breakdown of CH₂CH already adsorbed on Al/Co-terminated CoAl(110) into CH₂* and CH*
functional: rev-vdW-DF2
remark: this method missed its lab check
transition-state energy relative to the adsorbed reactant: 1.25 eV

CHCHCO* → CHCHC* + O* on Rh(211)
functional: r2SCAN+rVV10//rev-vdW-DF2
remark: the same calculation in rev-vdW-DF2 missed its lab check; the slab's lower magnetic state isn't used
transition-state energy relative to the adsorbed reactant: 0.89 eV

loss of the cyclic CCHCHCHCH ligand from adsorbed Mo(cyclo-CCHCHCHCH) to the Mo(111) surface, leaving Mo*
functional: optB88-vdW//rev-vdW-DF2
remark: the same calculation in rev-vdW-DF2 missed its lab check; the saddle has no imaginary mode on a rigid slab
transition-state energy relative to the adsorbed reactant: 0.75 eV

elementary step SiBr₄* + * → SiBr₃* + Br* on Mo₃Si(110) with Si termination
functional: optB88-vdW//rev-vdW-DF2
remark: the same calculation in rev-vdW-DF2 missed its lab check; DFT didn't follow the whole path
transition-state energy relative to the adsorbed reactant: 0.10 eV
TS energy vs. gas-phase reactant: -0.62 eV

the reaction AlH2(acac)* → AlH(acac)* + H* on Al/Ni-terminated NiAl(110), acac: acetylacetonate
functional: r2SCAN+rVV10//rev-vdW-DF2
remark: the same calculation in rev-vdW-DF2 missed its lab check
transition-state energy relative to the adsorbed reactant: 0.04 eV
TS energy vs. gas-phase reactant: -2.36 eV

the reaction CH3CH2I* → CH2CH2I* + H* on Cu(111)
functional: rev-vdW-DF2
remark: this method missed its lab check; a reactant or product has no intact minimum
transition-state energy relative to the adsorbed reactant: 1.76 eV
TS energy vs. gas-phase reactant: 1.08 eV

splitting of chemisorbed SiHI into adsorbed SiH and an iodine adatom on Si-terminated C54-type TiSi₂(111)
functional: optB88-vdW//rev-vdW-DF2
remark: the same calculation in rev-vdW-DF2 missed its lab check
transition-state energy relative to the adsorbed reactant: 0.41 eV

CH₂CCH* ⟶ CHCCH* + H* at the Si-terminated (011) facet of IrSi (lattice constants b < a < c)
functional: optB88-vdW//rev-vdW-DF2
remark: the same calculation in rev-vdW-DF2 missed its lab check
transition-state energy relative to the adsorbed reactant: 1.13 eV

NHN* → N₂* + H* on the N-terminated ε-TaN(101̄1) surface
functional: r2SCAN+rVV10//rev-vdW-DF2
remark: the same calculation in rev-vdW-DF2 missed its lab check
transition-state energy relative to the adsorbed reactant: 1.42 eV

Al(C₂H₅)₃I* dissociation to Al(C₂H₅)₃* + I* on the (110) face of the γ phase of TiAl, Al-terminated
functional: rev-vdW-DF2
remark: this method missed its lab check; only an estimate, as no saddle converged; further bonds break past the saddle
transition-state energy relative to the adsorbed reactant: 0.33 eV

the reaction C2H5* → C2H4* + H* on Mo/N-terminated β-Mo2N(001)
functional: optB88-vdW//rev-vdW-DF2
remark: the same calculation in rev-vdW-DF2 missed its lab check
transition-state energy relative to the adsorbed reactant: 0.48 eV

cyclo[C(CHCH)CCHCHCHCH]_ads → cyclo[C(CCH)CCHCHCHCH]_ads + H_ads at the ruthenium (101̄5) surface
functional: r2SCAN+rVV10//rev-vdW-DF2
remark: the same calculation in rev-vdW-DF2 missed its lab check
transition-state energy relative to the adsorbed reactant: 0.25 eV

CH₂CHCHC* → CHCHCHC* + H* on Al/Ir-terminated IrAl(110)
functional: r2SCAN+rVV10//rev-vdW-DF2
remark: the same calculation in rev-vdW-DF2 missed its lab check
transition-state energy relative to the adsorbed reactant: 0.81 eV

breakdown of CH₂NH already adsorbed on nickel (111) into CH₂* and NH*
functional: optB88-vdW//rev-vdW-DF2
remark: the same calculation in rev-vdW-DF2 missed its lab check
transition-state energy relative to the adsorbed reactant: 0.81 eV
TS energy vs. gas-phase reactant: -0.43 eV

the reaction IrO(MeCp)* → Ir(MeCp)* + O* on Ir(111)
functional: optB88-vdW//rev-vdW-DF2
remark: the same calculation in rev-vdW-DF2 missed its lab check
transition-state energy relative to the adsorbed reactant: 0.43 eV

elementary step Al(C₂H₅)I* + * → Al(C₂H₅)* + I* on Al₃Ta(110) with Al termination
functional: rev-vdW-DF2
remark: this method missed its lab check; the saddle has no imaginary mode on a rigid slab; the top lies below the separated reactants or products
transition-state energy relative to the adsorbed reactant: 0.31 eV

the reaction Co(CH2CHCH2)* → Co(CH2CHCH)* + H* on Si-terminated CoSi2(111)
functional: r2SCAN+rVV10//rev-vdW-DF2
remark: the same calculation in rev-vdW-DF2 missed its lab check
transition-state energy relative to the adsorbed reactant: 1.18 eV

the reaction Ru(CH3C(O)CC(CH3)O)(acac)(CO)2* → Ru(acac)(CO)2* + CH3C(O)CC(CH3)O* on Ru/Si-terminated CsCl-type RuSi(110), acac: acetylacetonate
functional: rev-vdW-DF2
remark: this method missed its lab check
transition-state energy relative to the adsorbed reactant: 0.09 eV

the reaction CH2NCH* → CH2N* + CH* on Si-terminated tetragonal MoSi2(112)
functional: optB88-vdW//rev-vdW-DF2
remark: the same calculation in rev-vdW-DF2 missed its lab check; the surface itself rearranges
transition-state energy relative to the adsorbed reactant: 1.35 eV

dissociation of cyclo[C(CH₂CH₃)(SiH)CHCHCHCH]* into cyclo[C(CH₂CH₃)(Si)CHCHCHCH]* and H* on the Ni-terminated (100) slab of δ-Ni₂Si (b < a < c)
functional: RPBE//rev-vdW-DF2
transition-state energy relative to the adsorbed reactant: 0.02 eV

reaction Ru(Me-amd)(CO)* → Ru(Me-amd)* + CO* on Al-terminated RuAl(100), Me-amd: N,N'-dimethylacetamidinate
functional: RPBE//rev-vdW-DF2
transition-state energy relative to the adsorbed reactant: 2.12 eV

the reaction CH3CH2CO* → CH3CHCO* + H* on Co(0001)
functional: rev-vdW-DF2
remark: this method missed its lab check
transition-state energy relative to the adsorbed reactant: 0.58 eV

Al/Rh-terminated RhAl(110): Al(Me-amd)(C₂H₅)* -> Al(C₂H₅)* + Me-amd*, Me-amd: N,N'-dimethylacetamidinate
functional: RPBE//rev-vdW-DF2
transition-state energy relative to the adsorbed reactant: 0.53 eV

Al(CH₃)₂Cl(ads) → Al(CH₃)₂(ads) + Cl(ads) on θ-CuAl₂(001) (Al termination, Cu precoverage 21.9 nm⁻²), 1.46 nm² cell
functional: RPBE//rev-vdW-DF2
remark: the surface itself rearranges; the layer rearranges into a lower form than its reference; an adsorbed state may be short-lived; it may split as it lands; the layer has a lower arrangement that the search missed; the barrier may be too high, as the path starts above the reactants' lowest state; counts from the reactant's rearranged layer; the top may be too high, as its layer is in a higher form than the reactant's; the layer is metastable
transition-state energy relative to the adsorbed reactant: 1.09 eV